First-principles data

## gallium(III) nitride, Fe_Ga–V_N pair, in its lowest form at each charge
HSE06 results
remark: not checked against measurements
ΔE^f (q = 0, hydrostatic, ΔV/V0 = -1.5%): -40 meV
ΔE^f (q = 0, hydrostatic, ΔV/V0 = +1.5%): 22 meV
change in defect formation energy at -2% biaxial strain in the (001) plane for charge state 0: -91 meV
change in defect formation energy at +2% biaxial strain in the (001) plane for charge state 0: -39 meV
strain-induced shift in formation energy for the lowest-energy defect orientation, uniaxial stress along [100], -1% strain, q = 0: -10 meV
strain-induced shift in formation energy for the lowest-energy defect orientation, uniaxial stress along [100], +1% strain, q = 0: -2 meV